First-principles data

| Compound | Space group | Case | Theory | Quadrupole coupling eQVzz/h of ⁶⁹Ga [MHz] | Net spin on the atom (in its Voronoi cell) [electrons] |
|---|---|---|---|---|---|
| wurtzite gallium nitride | P6_3mc | complex formed by substitutional indium on the gallium site and a gallium-site vacancy, charge 0, spin 3/2, about Cs symmetry, nucleus: Ga with 4 N at 1.93 to 1.94 Å, 3.91 Å from the atom with the most spin, mean of 2 alike | r2SCAN on HSE06 geometries | 6.83 | -0.003 |